Simulation summary

PBE predicts that a freestanding sheet of As₂SeS₂ has a mixing enthalpy ΔH_mix with respect to As₂S₃ and As₂Se₃ in the same 2D structure of 5.122 meV atom⁻¹.
HSE06 predicts that a freestanding sheet of As₄Se₅S (remark: doubtful: it includes the strain energy of another functional's geometry) has a mixing enthalpy ΔH_mix with respect to As₂S₃ and As₂Se₃ in the same 2D structure of 4.514 meV atom⁻¹.